Simulation summary

Compound & Case & Theory & Remark & Result \\
\hline
fluorinated (-111) surface of monoclinic HfO2 with 18.3 F atoms per nm² & ligand transfer F* + BBr3 → Br* + BFBr2, which hands Br to a top Hf atom (originally bonded to 5 F and 3 O), 1.31 nm² surface cell & transition-state theory on ωB97M-V//r2SCAN+rVV10 & r2SCAN+rVV10 missed its lab check on barriers; a lower path may exist; a surface atom is also pulled from its site; the starting site has a lower form; the surface is metastable, as it has a lower form & log10(rate/s⁻¹) per free site, from the gas at 1 Torr and 150 °C -5.2; log10(rate/s⁻¹) per free site, from the gas at 1 Torr and 250 °C -4.0; log10(rate/s⁻¹) per free site, from the gas at 1 Torr and 350 °C -3.2; log10 of the first-order rate constant in s⁻¹ for reaction of the adsorbed reactant at 150 °C 1.3; log10 of the first-order rate constant in s⁻¹ for reaction of the adsorbed reactant at 250 °C 3.4; log10 of the first-order rate constant in s⁻¹ for reaction of the adsorbed reactant at 350 °C 4.8 \\
Si(001)-(2×1):H surface, apart from the reacting sites & reaction SiH3CH3(g) → SiH3* + CH3* (dissociative adsorption) at the two atoms of one dimer (bare Ge and bare Ge), 2.36 nm² surface cell & transition-state theory on r2SCAN+rVV10 & this method missed its lab check on barriers & log10(rate/s⁻¹) per free site from the gas at 1 Torr, 400 °C -6.2; log10(rate/s⁻¹) per free site from the gas at 1 Torr, 600 °C -4.3; log10(rate/s⁻¹) per free site from the gas at 1 Torr, 800 °C -3.1; log10(rate/s⁻¹) per free site from the gas at 1 Torr, 1000 °C -2.2; log₁₀ of the first-order rate constant for reaction from the adsorbed state, in s⁻¹, at 400 °C 1.2; log₁₀ of the first-order rate constant for reaction from the adsorbed state, in s⁻¹, at 600 °C 3.7 \\